Computed values

indium zinc oxide (amorphous, 1 In per 1 Zn), Zn atom (bonded to 4 O; 3.41 Å from the defect) at interstitial H (charge -1; as H on metal; nearest metals Zn at 1.6 Å, In at 2.0 Å, In at 2.7 Å, Zn at 2.7 Å and Zn at 2.8 Å); DFT-r2SCAN (remark: such values missed their lab check; a learned potential made the glass; usually not the lowest form at this charge; includes a lasting rearrangement of the glass); zinc-67 quadrupolar coupling C_Q: 13.6 MHz; η (EFG): 0.80
InGaZnO<sub>4</sub> (amorphous, surface OH: 6.9 nm⁻²), band of the antisymmetric C-H stretch of CH2 bonded to C and N (2 modes per cell) at the reacting site before the step O-H* + O-SiH2(NEt2)* → (O)2SiH2* + HNEt2 (earlier: SiH2(NEt2)2 binds at O-H and loses NEt2 as HNEt2), 1.2 nm² cell; r2SCAN+rVV10 (remark: such values missed their lab check in r2SCAN+rVV10; one small patch, and a learned potential made the glass); mean harmonic wavenumber weighted by IR intensity: 3040 cm-1; fundamental frequency in the Morse oscillator model: 2910 cm-1; harmonic frequency with H replaced by D: 2253 cm-1
single palladium adatom at a close-packed step of Nb(110); transition-state theory on PBEsol (remark: the same calculation in r2SCAN+rVV10 missed its lab check on barriers); ledge-diffusion hop rate per path along the step bottom at 25 °C: 36000 s⁻¹; ledge-diffusion hop rate per path along the step bottom at 100 °C: 1.3e+06 s⁻¹; ledge-diffusion hop rate per path along the step bottom at 250 °C: 7.9e+07 s⁻¹; ledge-diffusion hop rate per path along the step bottom at 400 °C: 7.6e+08 s⁻¹
aqueous oxidation of the Si-Si bond of SiH2-SiH2 in the ring SiH2(SiH2)5 (a cluster model of amorphous silicon) by peracetic acid, 3 further explicit waters, etchant at 1 mol/L, one-step oxidation; r2SCAN-D4/SMD//B3LYP-D4 (remark: this method missed its lab check); complexation free energy at 25 °C (reactant complex minus separated reactants): 28.8 kJ/mol; relative Gibbs energy of the TS referenced to separated reactants (2 Si-O bonds formed, Si-Si bond broken, O-O bond broken, 4 H transferred, 25 °C): 75.2 kJ/mol; relative Gibbs energy of the post-reaction complex (25 °C, separated reactants as zero): -437.6 kJ/mol
otherwise H-passivated C(111) diamond surface, reaction B(CH3)3(g) → B(CH3)2* + CH3* (dissociative adsorption) at two neighbouring top atoms (bare C and bare C), 0.88 nm² cell; transition-state theory on r2SCAN+rVV10 (remark: this method missed its lab check on barriers; a spin crossing wasn't calculated); log10 k (s⁻¹) for barrier crossing from the adsorbed state, 700 °C: 11.3; log10 k (s⁻¹) for barrier crossing from the adsorbed state, 900 °C: 11.7
amorphous In-Ga-Zn-O (In:Ga:Zn = 3:2:1), O atom (bonded to 3 In; to 4 In without the defect; 2.41 Å from the defect) at an O vacancy holding one H (charge +1; as H on metal; the missing O was bonded to 2 In, 1 Ga and 1 Zn; nearest metals Ga at 1.9 Å, Zn at 2.1 Å, In at 2.3 Å, In at 2.7 Å and In at 3.2 Å); HSE06 on r2SCAN geometries (remark: such values missed their lab check; a learned potential made the glass); C_Q(¹⁷O): 4.85 MHz
pseudomorphic Si0.5Ge0.5 on Si(001), Si atom (bonded to 3 Si at 2.35 to 2.49 Å; 2.1 Å from the defect's centre; 0.6 Å into the Si from the interface) at a Si vacancy (charge 0; 2.0 Å into the Si from the interface) in a stack; PBEsol ΔSCF on HSE06 geometries (remark: atoms' shifts narrowly missed their lab check; one small model of the interface; the frozen core made Si's shifts 12% too large in test molecules); E<sub>B</sub>(Si 2p, with defect) − E<sub>B</sub>(Si 2p, same atom without defect): -0.22 eV; initial-state Si 2p binding energy shift relative to the same atom in the defect-free structure: 0.31 eV; final-state (screening) contribution to the Si 2p binding energy shift relative to the same atom in the defect-free structure: -0.53 eV
aqueous conversion of [Cd(SO4)(OH)(H2O)3]⁻ (distorted trigonal bipyramidal, singlet, ligand bound by 1 sulfuryl O) to [Cd(SO4)(OH)(H2O)2]⁻ (tetrahedral, singlet, ligand bound by 1 sulfuryl O), balanced by liquid water; ligand, in any protonation state: sulfate; r2SCAN-D4/SMD//B3LYP-D4 with no outer waters (remark: not checked against measurements); standard free energy change ΔG° at 25 °C: 4.8 kJ/mol
fluorinated anatase TiO2(101), with 10.3 F per nm², reaction TiH* + F* + H2(g) → TiH2* + HF(g) at a top Ti atom (originally bonded to 4 O and 2 F), 1.16 nm² cell; rev-vdW-DF2//r2SCAN+rVV10 (remark: not checked against measurements; a state may be metastable); reaction energy for uptake of the ligand: 1.64 eV
decomposition of AlI<sub>3</sub>* to AlI<sub>2</sub>* + I* over Al/Sc-terminated Al<sub>3</sub>Sc(111) in the presence of coadsorbed N(CH<sub>3</sub>)<sub>2</sub> (4.3 nm⁻²), 1.16 nm² cell; harmonic transition-state theory on optB88-vdW//rev-vdW-DF2 (remark: the same calculation in rev-vdW-DF2 missed its lab check on clean surfaces' barriers; the layer rearranges into a higher form than its reference, and a lower one may exist; any barrier to entering the layer is left out; may be too fast, as any rise to the separated fragments isn't counted); log10 of the reactive sticking probability at 300 °C, assuming no blocking by the layer: -2.0
AlN, Y<sub>Al</sub>–Mg<sub>Al</sub> complex, charge 0, spin 1/2, about Cs symmetry, nucleus: N with 3 Al at 1.84 to 1.86 Å and 1 Mg at 1.98 Å, 3.09 Å from the atom with the most spin, mean of 2 alike; DFT-HSE06; integrated p spin density inside the atomic PAW sphere: 0.021 electrons
amorphous In-Ga-Zn oxide (In:Ga:Zn = 2:3:1), O atom (neighbours Ga at 1.82 Å (which has 4 O), Ga at 1.86 Å (4 O), Ga at 2.03 Å (4 O); 2.49 Å from the defect) at an O vacancy holding two H (charge 0; as two H on metals; the missing O was bonded to 1 In, 2 Ga and 1 Zn; nearest metals Ga at 2.0 Å, Ga at 2.2 Å, In at 2.3 Å, Zn at 2.8 Å and Ga at 3.4 Å); LAK on r2SCAN geometries (remark: such values missed their lab check; a learned potential made the glass; the sign means little, as η is near 1); C_Q(¹⁷O): 5.32 MHz; η (EFG): 0.92
gaseous Zr(NHMe)4, name: tetrakis(methylamido)zirconium; binary-encounter-Bethe (BEB) theory on G0W0 levels//ωB97X-D3(BJ) (remark: not checked against measurements); σ<sub>ion</sub> (total, electron impact, 70 eV): 29.4 Å²; σ<sub>ion</sub> (total, electron impact, 100 eV): 28.5 Å²; σ<sub>ion</sub> (total, electron impact, 200 eV): 22.5 Å²; σ<sub>ion</sub> (total, electron impact, 500 eV): 13.2 Å²; σ<sub>ion</sub> (total, electron impact, 1000 eV): 7.96 Å²
indium gallium oxide (amorphous, 1 In per 2 Ga), O atom (neighbours Ga at 1.80 Å (which has 4 O), Ga at 1.85 Å (4 O), In at 2.22 Å (6 O); 3.24 Å from the defect) at an O vacancy holding one H (charge +1; as H on metal; the missing O was bonded to 3 Ga; nearest metals Ga at 1.9 Å, Ga at 1.9 Å, Ga at 2.6 Å, In at 3.2 Å and Ga at 3.3 Å); HSE06 on r2SCAN geometries (remark: such values missed their lab check; a learned potential made the glass; the sign means little, as η is near 1); C_Q(¹⁷O): -4.21 MHz; η (EFG): 0.94
otherwise clean AlSb(110) surface, reaction AsH3(g) + CH3* → AsH2* + CH4(g) (exchange with a surface group; the molecule's H atom bonds to the surface group's C atom, and the rest of the molecule stays on the surface) at a surface Al atom, a neighbouring Sb bears H, 1.61 nm² cell; RPBE//r2SCAN+rVV10 (remark: not checked against measurements); adsorption energy before reaction, E(adsorbed) − E(separated): -0.27 eV; energy of reaction between isolated reactants and isolated products: -0.73 eV; product-complex energy relative to the separated reactants (products adsorbed, not yet desorbed): -0.59 eV; desorption energy of the gaseous product: -0.14 eV
the reaction HfNI3* → HfNI2* + I* on Hf/N-terminated HfN(100); harmonic transition-state theory on RPBE//rev-vdW-DF2 (remark: the saddle has no imaginary mode on a rigid slab); log₁₀ of the forward rate constant k<sub>f</sub> (s⁻¹) at 200 °C: 9.7; log₁₀ of the forward rate constant k<sub>f</sub> (s⁻¹) at 300 °C: 10.1; log₁₀ of the forward rate constant k<sub>f</sub> (s⁻¹) at 400 °C: 10.5; common logarithm of the rate constant of the back reaction in s⁻¹ per site, at 300 °C and unit coverages: 9.3